Calculated properties

With r2SCAN meta-GGA, we obtain for the (100) 180° domain wall in orthorhombic Pca21 HfO2 (keeping the tetragonal pattern, polar layers in register, biaxial ε = +2% transverse to the polar axis) (remark: not checked against measurements) a domain wall energy per unit area of 188.6 mJ/m², a barrier for rigid one-step wall motion, O staying in its cation tetrahedron of 126.5 mJ/m² and a polarization change across the domain wall, O staying in its cation tetrahedron of 87.5 μC/cm². Calculations on the (110) 180° domain wall in orthorhombic Pca21 ZrO2 (with the tetragonal pattern kept and the polar layers shifted by half a cell) with DFT (PBEsol) (remark: not checked against measurements) yield a domain wall energy per unit area of 319.7 mJ/m², a barrier for rigid one-step wall motion, O staying in its cation tetrahedron of 14.0 mJ/m² and a polarization change across the domain wall, O staying in its cation tetrahedron of 108.8 μC/cm².